Calculated properties

We ran DFT (PBEsol) on RhCo2 [C2/m] and found that its unit-cell parameter a is 13.05 Å, its unit-cell edge length b is 2.568 Å, its unit cell dimension c is 4.364 Å, its calculated density is 10.55 g/cm^3, its mean nearest-neighbour distance is 2.467 Å and its lattice parameter β (conventional cell) is 108.1 °.
When monoclinic FeNi2P2O8 [P21/c, monoclinic] is calculated with PBE+U, the unit-cell parameter a is 4.894 Å, the unit-cell edge length b is 9.414 Å, the unit cell dimension c is 8.056 Å and the lattice parameter β (conventional cell) is 126.7 °.
We ran DFT (r2SCAN) on tetragonal cesium sodium lanthanum chloride Cs2NaLaCl6 [P4/mmm, tetragonal] (at p = 2 GPa) and found that its unit-cell parameter a is 7.526 Å, its unit cell dimension c is 5.479 Å, its calculated density is 3.427 g/cm^3, its mean nearest-neighbour distance is 2.885 Å, its shortest Cs–neighbor distance in the first coordination shell is 3.763 Å and its longest Cs–neighbour distance in the first coordination sphere is 3.819 Å. As measured, Cs2NaLaCl6 (elpasolite, Fm-3m) has a density of 3.26 g/cm³ (single crystal, Ce-doped).
We ran DFT (PBEsol) on monoclinic ordered W0.75Mo0.25 [P2/m, monoclinic] and found that its unit-cell parameter a is 2.724 Å, its unit-cell edge length b is 4.464 Å, its unit cell dimension c is 5.222 Å, its calculated density is 17.19 g/cm^3, its mean nearest-neighbour distance is 2.724 Å and its lattice parameter β (conventional cell) is 99.96 °.